Calculated properties

[r²SCAN] CaCuMg6O8 (P4/mmm): volume = 9.9 Å³ per atom
[r²SCAN] CrFeCuO4 (P4122): mean spins with what they induce (Cu) = 0.84 μB, mean spins with what they induce (Fe) = 4.59 μB, mean spins with what they induce (Cr) = 2.76 μB
[r²SCAN] Ga4CO4 (Cmc21): electron density of states mass = 0.29 m_e, effective density of conduction states at 300 K = 3.9e+18 per cm³, distance to the next conduction band = 2.22 eV, hole mass = 5.5 m_e, hole density of states mass = 11 m_e, effective density of valence states at 300 K = 9.4e+20 per cm³
[r²SCAN] Mg3Si6As8 (P4332): bulk over shear modulus = 1.70, longitudinal sound speed = 5.05 km/s, transverse sound speed = 2.90 km/s, mean sound speed = 3.22 km/s, Debye temperature = 336 K, minimum lattice thermal conductivity = 0.74 W/(m K)
[r2SCAN+rVV10 shifted to the HSE06 gap] AlGa2Te3 (C2/m): refractive index at long wavelengths = 2.88, electronic permittivity = 8.30, refractive index at 589 nm = 3.30, birefringence at long wavelengths = 0.119, birefringence at 589 nm = 0.204, onset of direct absorption at 1 per μm = 2.12 eV
[HSE06] CaTl2Cs2Cl6 (C2/m): computed band gap = 4.80 eV
[r²SCAN] AlCuBi2S5 (Cmc21): electron density of states mass = 2.6 m_e, effective density of conduction states at 300 K = 1.1e+20 per cm³, distance to the next conduction band = 0.00 eV, hole mass = 0.99 m_e, hole density of states mass = 1.8 m_e, effective density of valence states at 300 K = 6e+19 per cm³
[r²SCAN] Pt4CoCa2Ge3 (P-4m2): plasma frequency = 3.35 eV, rms Fermi velocity = 3.69 ×10⁵ m/s, resistivity times mean free path = 17.4 ×10⁻¹⁶ Ω m², lowest plasma frequency = 1.94 eV, highest plasma frequency = 3.87 eV, resistivity times mean free path along best axis = 12.9 ×10⁻¹⁶ Ω m²